First-principles data

crystal & system & functional & remark & trap energy E$_T$ − E$_V$ for the +3/+2 transition, with respect to the a-In$_2$O$_3$ valence band [eV] \\
\hline
near-interfacial V_In defect with one H atom added, a-HfO$_2$ on a-In$_2$O$_3$ & distance from interface 1 into the amorphous In$_2$O$_3$: 0.8 Å & r2SCAN meta-GGA & one site in one model; one charge is only metastable; the glass itself may hold the carrier; includes a wider rearrangement of the stack; involves a charge at which the stack's own anions bond to each other; the same calculation in HSE06 missed its lab check & -0.04 \\